Calculated properties

crystal & space group & functional & theoretical E$_{gap}$ [eV] & experiment \\
\hline
Ba$_{3}$In$_{2}$O$_{5}$Se & P4/mmm & HSE06 hybrid DFT & 1.5 & - \\
C$_{11}$H$_{6}$O$_{10}$ & P2$_{1}$/c & r2SCAN meta-GGA & 2.8 & - \\
LiReO2F4 & P-421m & HSE06+D3 & 5.2 & - \\
Cs$_{2}$LiYF$_{6}$ & Fm$\bar{3}$m & r2SCAN meta-GGA & 8.5 & - \\
VCoAs & Pnma & r2SCAN meta-GGA & 0.2 & - \\
Cu$_{2}$ScS$_{2}$ & P$\bar{3}$m1 & r2SCAN+rVV10 & 0.0 & - \\
rocksalt rubidium chloride & Fm$\bar{3}$m & HSE06 hybrid DFT & 6.3 & band gap = 8.2 eV (NaCl type) \\
Ta$_{5}$WPb & P4/nmm & r2SCAN+rVV10 & 0.0 & - \\
Cs$_{2}$BaMg$_{2}$(CO$_{3}$)$_{4}$ & P$\bar{3}$m1 & HSE06+D3 & 5.6 & - \\
Tl$_{2}$Cd$_{2}$O$_{3}$ & C2/m & HSE06 hybrid DFT & 1.5 & - \\
Cs$_{2}$SrTa$_{2}$O$_{7}$ & I4/mmm & r2SCAN meta-GGA & 2.6 & - \\
ordered GeTe$_{0.5}$Se$_{0.5}$S & P1 & HSE06 hybrid DFT & 2.1 & - \\